Simulation summary

[DFT (r2SCAN)] orthorhombic CuInGaTe4 (copper indium gallium telluride) (P222): D(E) averaged from about 0.2 eV below to about 0.2 eV above EF = 0.563 states/eV per atom
[DFT (LDA)] GeBi2Se4 (R-3m), +1.6% biaxial strain in the (0001) plane, other dimensions held: D(E) averaged from about 0.2 eV below to about 0.2 eV above EF = 0.459 states/eV per atom
[hybrid DFT (HSE06)] K2NiF4-type O4SnSr2 (I4/mmm): a = 4.060 Å, unit-cell edge length c = 12.61 Å, density = 5.719 g/cm^3, nearest-neighbor distance averaged over all atoms = 2.144 Å, minimum distance from Sn to its nearest neighbors = 2.030 Å, longest center-to-vertex distance in the Sn coordination polyhedron = 2.057 Å; vs measured: a = 4.037, c = 12.53 Å (K2MgF4 type)
[SevenNet-0 (machine-learned potential)] tetragonal AgCuHgSnTe4 (I-4): elastic stiffness coefficient c44 = 11.68 GPa, Hill-averaged Poisson ratio = 0.399, aggregate compressional wave velocity VP = 2.873 km/s, polycrystalline transverse sound velocity = 1.178 km/s, Debye temperature ΘD from the average sound velocity = 123.8 K